| Compound | Functional | Remark | Result | expt. |
|---|---|---|---|---|
| La(111) on YF3(001) (β-YF3 structure) | r2SCAN+rVV10 with HSE06 band edges | - | electron barrier height 2.55 eV | - |
| wurtzite-type ZnO(101̄0) with a Cu(111) overlayer | r2SCAN+rVV10 with HSE06 band edges | - | electron barrier height 0.30 eV | Cu on ZnO: Schottky barrier for electrons = 0.45 eV (300 K, n-type) |
| bilayer with GeH on top of MgPSe₃ | r2SCAN+rVV10 with HSE06 band edges | - | band offset CBM(GeH) − CBM(MgPSe₃) 0.394 eV | - |
| amorphous Lu0.6Si0.4O1.7 on GaN | dielectric-dependent PBE0 | a learned potential made the glass | calculated forbidden gap width of the dielectric 6.793 eV | - |